Computed values

cubic GaPdMg₂ [F-43m, cubic]
functional: r2SCAN, from the optical spectrum
plasma energy of the free electrons: 6.94 eV

NaPtB [Pbam]
functional: r2SCAN, from the optical spectrum
plasma energy of the free electrons: 4.30 eV

Cu3Au-type Zn₃Mn
functional: r2SCAN, from the optical spectrum
plasma energy of the free electrons: 4.49 eV

tetragonal Pb₂TlSr [P4/mmm, tetragonal], wavelength: 532, thickness: 10
functional: PBEsol, from the optical spectrum
plasma energy of the free electrons: 6.35 eV